Simulation summary

Calculations on a 2D slab of CdSiSeTe2 (+1% in-plane uniaxial strain perpendicular to the shortest lattice vector) with PBE+SOC (remark: doubtful) yield an electronic density of states near the Fermi level (within about 0.2 eV) of 0.388 states/eV per atom.
With GGA-PBEsol, we obtain for gamma-CuTi in P4/nmm (ε_[110] = +0.75%, uniaxial) (remark: doubtful: the cell may not be fully relaxed) a σ_uniaxial (tensile > 0) of 1.181 GPa.
With EAM (force field), we obtain for Al3MoTi4 in Cm (-1% equibiaxial strain in (100)) (remark: doubtful) an E_strain of 2.396 meV/atom and a direction-averaged in-plane stress σip (positive for tension) of -1.077 GPa.
Calculations on Sr2AsH in P4/mmm (-3% biaxial strain in the (001) plane) with GGA-PBEsol yield a calculated band-gap energy of 0.0 eV.
With r²SCAN, we obtain for Ge2HfTiO6 in I4mm a harmonic average of the effective mass of holes over crystal directions of 0.673 m_0.
Calculations on rhombohedral BiAlO3 in R3c (-2.4% uniaxial strain along [0001]) with HSEsol yield a calculated band-gap energy of 3.9 eV.
Calculations on Ag3Sb in Pmmn (-1% equibiaxial strain in (010)) with GGA-PBE yield an electronic density of states near the Fermi level (within about 0.2 eV) of 0.256 states/eV per atom, an E_strain of 1.195 meV/atom and a direction-averaged in-plane stress σip (positive for tension) of -0.926 GPa.
With LDA, we obtain for Ta4OSe7 in P3m1 (remark: doubtful) an electronic density of states near the Fermi level (within about 0.4 eV) of 0.651 states/eV per atom.
Calculations on GeSb2SeTe3 in R3m (+0.8% equibiaxial strain in (0001)) with rev-vdW-DF2 yield a unit cell dimension a of 4.264 angstrom, a lattice constant c of 38.77 angstrom, a volumetric mass density of 6.348 g/cm3, a mean NN distance of 2.958 angstrom, a minimum distance from Se to its nearest neighbors of 2.869 angstrom and a largest Se–ligand distance in the first coordination shell of 2.869 angstrom.
Calculations on AlN in Fm-3m with PBE+D3 yield an isotropic shear modulus μ (Hill approximation) of 226.9 GPa, an E_Hill of 528.4 GPa and an energy relative to wurtzite of 137.1 meV/atom. When AlN (P63mc) is measured, the shear modulus is 128 GPa (isotropic average). When AlN (hexagonal, P63mc) is measured, the Young's modulus is 330 GPa.
With GGA-PBEsol, we obtain for SnCsClI2 in Pmmm (+1% equibiaxial strain in (001), other strain components zero) an E_strain of 0.936 meV/atom and a direction-averaged in-plane stress σip (positive for tension) of 0.456 GPa.
Calculations on ZnCdSi2O6 in R3 (+4.5% equibiaxial strain in (0001)) with GLLB-SC (remark: doubtful) yield a harmonic average of the effective mass of holes over crystal directions of 2.538 m_0.
With GGA-PBEsol, we obtain for TiZr2HfO8 in Pm (-1.5% equibiaxial strain in (001)) a V/N of 20 Å^3/atom.
With LDA, we obtain for MoW2Si4Ge2 in C2 (-3.6% equibiaxial strain in (001)) (remark: doubtful: the gap is so narrow that the bands may be crossed or inverted) a calculated band-gap energy of 0.1 eV.
Calculations on cubic ZnTe with GGA-PBEsol yield a unit cell dimension a of 6.069 angstrom, a volumetric mass density of 5.735 g/cm3, a mean NN distance of 2.628 angstrom, a minimum distance from Zn to its nearest neighbors of 2.628 angstrom and a largest Zn–ligand distance in the first coordination shell of 2.628 angstrom. As measured, it has a = 6.101 Å (zincblende, 298 K) and a density of 5.7 g/cm³ (zincblende).
Calculations on ThCr2Si2-type Co2BaAs2 (FM) with GGA-PBEsol yield a net spin moment of 0.2 μ_B/atom.